| formula | space group | case | method | remark | result |
|---|---|---|---|---|---|
| La$_2$CoSi(11-20) slab | No. 160 | 10.1 Å film | r2SCAN meta-GGA | - | nearest-neighbor distance averaged over all atoms 2.538 Å; height difference between the highest and lowest nuclei in the film 8.559 Å; closest atom–atom distance 2.267 Å |
| SrCa$_2$Te$_3$(0 1 0) slab | No. 71 | 6.4 Å film | HSE06 hybrid DFT | - | nearest-neighbor distance averaged over all atoms 3.179 Å; height difference between the highest and lowest nuclei in the film 3.531 Å; closest atom–atom distance 3.145 Å |
| Sc6Zr2Ag | - | (10-10) film, about 15 Å thick (on the ordered crystal's own axes), with Hf for the outermost Sc | GGA-PBEsol | - | nearest-neighbor distance averaged over all atoms 2.926 Å; out-of-plane distance between the outermost atoms 12.69 Å; nearest-neighbor distance between a substituted site and the rest of the film 2.955 Å |
| Sr3AgIn | Cmcm | (001) surface, 5.6 Å film | r2SCAN meta-GGA | - | nearest-neighbor distance averaged over all atoms 3.200 Å; height difference between the highest and lowest nuclei in the film 3.125 Å; closest atom–atom distance 3.109 Å |
| AgAlS$_2$(0 1 0) slab | No. 33 | 7.9 Å film | HSE06 hybrid DFT | - | nearest-neighbor distance averaged over all atoms 2.279 Å; height difference between the highest and lowest nuclei in the film 6.975 Å; closest atom–atom distance 2.130 Å |
| Ba$_2$YO$_3$F(1 0 0) slab | No. 129 | 8.7 Å film | HSE06 hybrid DFT | - | nearest-neighbor distance averaged over all atoms 2.334 Å; height difference between the highest and lowest nuclei in the film 6.756 Å; closest atom–atom distance 2.124 Å |
| UCrO$_4$(0 0 1) slab | No. 14 | 10.7 Å film | GGA-PBEsol | - | nearest-neighbor distance averaged over all atoms 1.955 Å; height difference between the highest and lowest nuclei in the film 9.285 Å; closest atom–atom distance 1.851 Å |
| TlHfSe$_2$Cl(1 0 0) slab | No. 11 | 8.2 Å film | HSE06 hybrid DFT | - | nearest-neighbor distance averaged over all atoms 2.655 Å; height difference between the highest and lowest nuclei in the film 6.358 Å; closest atom–atom distance 2.415 Å |
| Nb$_2$WMo$_6$(1 0 0) slab | No. 12 | 18.2 Å film | r2SCAN meta-GGA | - | nearest-neighbor distance averaged over all atoms 2.672 Å; height difference between the highest and lowest nuclei in the film 17.20 Å; closest atom–atom distance 2.503 Å |
| GaAl$_3$N$_2$P$_2$(0 1 0) slab | No. 8 | 3.5 Å film | r2SCAN meta-GGA | - | nearest-neighbor distance averaged over all atoms 1.907 Å; height difference between the highest and lowest nuclei in the film 2.752 Å; closest atom–atom distance 1.767 Å |
| BaNiSi | Cmce | (001) surface, 11.3 Å film | r2SCAN meta-GGA | - | nearest-neighbor distance averaged over all atoms 2.565 Å; height difference between the highest and lowest nuclei in the film 9.900 Å; closest atom–atom distance 2.123 Å |
| ZrS$_2$ | No. 166 | 2D sheet, 4 layers | HSE06+D3 | - | nearest-neighbor distance averaged over all atoms 2.557 Å; out-of-plane distance between the outermost atoms 21.39 Å; average interlayer spacing 6.172 Å |
| Pu2Ni2Sn | P4/mbm | (100) surface, 10.5 Å film | GGA-PBEsol | not the ground state | nearest-neighbor distance averaged over all atoms 2.594 Å; height difference between the highest and lowest nuclei in the film 9.255 Å; closest atom–atom distance 2.382 Å |
| TeAsCl | No. 186 | 2D sheet, 1 layer | r2SCAN+D3(BJ) | - | nearest-neighbor distance averaged over all atoms 2.737 Å; out-of-plane distance between the outermost atoms 3.148 Å; unit-cell parameter a 3.891 Å |
| ZrIrP(1 0 0) slab | No. 62 | 16.2 Å film | r2SCAN meta-GGA | - | nearest-neighbor distance averaged over all atoms 2.483 Å; height difference between the highest and lowest nuclei in the film 15.86 Å; closest atom–atom distance 2.288 Å |
| TaFe(1 1 0) slab | No. 221 | 8.6 Å film | GGA-PBEsol | - | nearest-neighbor distance averaged over all atoms 2.525 Å; height difference between the highest and lowest nuclei in the film 6.454 Å; closest atom–atom distance 2.440 Å |